DFT results

1. La₃SrSb₃ [P2₁3, cubic]: r²SCAN+rVV10 mean energy of the filled antimony 5p states measured from the Fermi level -2.53 eV